[transition-state theory on r2SCAN+rVV10] amorphous SiO₂ with 4.1 OH per 100 Å² of surface, dicarbonyl(methylcyclopentadienyl)(nitrosyl)molybdenum adsorbed, 1.45 nm² surface unit cell, gas-phase pressure of 10 Pa (remark: not checked against measurements; one patch of a glass that a learned potential made; the slab has a lower form): log10 of the equilibrium fractional coverage by the intact molecule, ignoring reactions (250 °C) = -4.8
[transition-state theory on rev-vdW-DF2//r2SCAN+rVV10] Ru (0001), bare, tetrakis(dimethylamido)hafnium adsorbed on a full inhibitor layer of chlorotrimethylsilane (bound by SiMe3Cl → SiC3H8Cl* + ½ H2; 1.9 per nm²), less one molecule per cell,, 1.57 nm² surface unit cell, gas-phase pressure of 10 Pa (remark: not checked against measurements; the inhibitors move aside, over an unknown barrier; the reference layer relaxed to a lower form; with estimated vibrations): log10 of the equilibrium fractional coverage by the intact molecule, ignoring reactions (250 °C) = -3.1
[transition-state theory on r2SCAN+rVV10] amorphous Al₂O₃ with 7.2 OH per 100 Å² of surface, MoCl5 adsorbed on a full inhibitor layer of pyrrole (bound by pyrrole + OH* → C4H4N* + H2O; 2.7 per nm²), 1.11 nm² surface unit cell, gas-phase pressure of 10 Pa (remark: not checked against measurements; one patch of a glass that a learned potential made; the slab has a lower form; with estimated vibrations): log10 of the equilibrium fractional coverage by the intact molecule, ignoring reactions (400 °C) = -4.8
[transition-state theory on ωB97M-V//r2SCAN+rVV10] amorphous Si3N4 with 4.3 NH2 and 4.3 NH per nm², tetrakis(dimethylamido)hafnium adsorbed on a full inhibitor layer of butanoic acid (bound by nPrCOOH + NH2* → C4H7O2* + NH3; 4.3 per nm²), less one molecule per cell,, 1.16 nm² cell, gas at 10 Pa (remark: not checked against measurements; one patch of a glass that a learned potential made; the slab has a lower form; with estimated vibrations): log10 of the equilibrium fractional coverage by the intact molecule, ignoring reactions (250 °C) = -8.1
[transition-state theory on optB88-vdW//r2SCAN+rVV10] bare TiN(100), HfCl4 adsorbed, 1.16 nm² cell, gas at 10 Pa (remark: not checked against measurements): log10 of the equilibrium fractional coverage by the intact molecule, ignoring reactions (250 °C) = 0.0
[transition-state theory on optB88-vdW//r2SCAN+rVV10] amorphous HfO₂ with 6.7 OH per 100 Å² of surface, tricarbonyl(trimethylenemethane)ruthenium adsorbed on a full inhibitor layer of 3-hexyne (bound by hexyne + H* → C6H11*; 2.5 per nm²), 1.19 nm² surface unit cell, gas-phase pressure of 10 Pa (remark: not checked against measurements; one patch of a glass that a learned potential made; with estimated vibrations): log10 of the equilibrium fractional coverage by the intact molecule, ignoring reactions (250 °C) = -6.9
[transition-state theory on optB88-vdW//r2SCAN+rVV10] Cu (111), bare, MoO2Cl2 adsorbed on a full inhibitor layer of acetylacetone (enol) (bound by Hacac → C5H7O2* + ½ H2; 2.7 per nm²), 1.48 nm² surface unit cell, gas-phase pressure of 10 Pa (remark: not checked against measurements; the adsorbed precursor is ionized, so this holds only at about one per cell; with estimated vibrations): log10 of the equilibrium fractional coverage by the intact molecule, ignoring reactions (400 °C) = -8.0
[transition-state theory on rev-vdW-DF2//r2SCAN+rVV10] W (110), bare, tricarbonyl(trimethylenemethane)ruthenium adsorbed on a full inhibitor layer of acetic acid (bound by AcOH → C2H3O2* + ½ H2; 7.4 per nm²), less one molecule per cell,, 1.48 nm² surface unit cell, gas-phase pressure of 10 Pa (remark: not checked against measurements; with estimated vibrations): log10 of the equilibrium fractional coverage by the intact molecule, ignoring reactions (250 °C) = -12.0